DFT results

According to r²SCAN+U, K6Fe6SnSi17O48 in P1 has a volume per atom of 14.8 Å³/atom.
At the DFT (r2SCAN) level, InPd in #191 shows a volume per atom of 20.3 Å³/atom.
At the r²SCAN+U level, Cu3KNi3O28P8Sc in #1 shows a volume per atom of 11.3 Å³/atom.
According to r²SCAN+rVV10, Y7ScO12 in C2/c has a volume per atom of 14.4 Å³/atom.
According to DFT (r2SCAN), Bi10Cu12GdS36ScSr12 in #6 has a volume per atom of 22.2 Å³/atom.
According to DFT (r2SCAN), Ba5Mg2O16Si4Sr in #156 has a volume per atom of 13.9 Å³/atom.
At the rev-vdW-DF2 level, As3Cs2Th2 in #187 shows a volume per atom of 39.1 Å³/atom.
At the DFT (r2SCAN) level, Sr2La2Sc6Ru2Sn4N in P4/mmm shows a volume per atom of 24.8 Å³/atom.
At the HSEsol level, Pb31Se32Te in #1 shows a volume per atom of 28.5 Å³/atom.
At the r²SCAN+rVV10 level, HgLi2SiTe4 in #121 shows a volume per atom of 30.0 Å³/atom.
At the DFT (r2SCAN) level, O6Ru2Sr in #162 shows a volume per atom of 13.8 Å³/atom.
According to r²SCAN+rVV10, Al2FeMgOs2Ru3Si7 in #2 has a volume per atom of 13.7 Å³/atom.